ωB97M-V/SMD//B3LYP-D4 gives the first transition state in the aqueous cleavage of the Si-B bond of SiH2(OH)-BH3⁻ (a cluster model of boron-doped silicon) by HF2⁻ with NH4⁺ (3 further explicit waters, etchant at 1 mol/L, its parts already together, direct path with no adduct; at this point: H transfer) a Si-B WBO (bond to leaving group) of 0.94, an intrinsic atomic orbital partial charge on the central silicon atom of 1.00 e and an IAO partial charge of the leaving boron atom of -0.60 e.